ωB97M-V//ωB97X-D3(BJ) run on gaseous LaCl2(NEtMe), name: dichloro(ethylmethylamido)lanthanum finished: change in the cation's energy on relaxing from the neutral's geometry = -0.77 eV, change in the anion's energy on relaxing from the neutral's geometry = -0.08 eV
RPBE//rev-vdW-DF2 run on C(CH2CH3)(O)CHCHCHCH ring adsorbed on Mo(110) (remark: the same calculation in rev-vdW-DF2 missed its lab check) finished: formation energy (against CH4(g), H2O(g) and H2(g)) = 7.09 eV